MoO(P2O7) (P1) by r2SCAN+U -> ρ 3.12 g/cm^3, decomposition energy (negative if stable) 20 meV atom⁻¹
CsK2AuO (#140) by r2SCAN+rVV10 -> net magnetization 0.0 μ_B/atom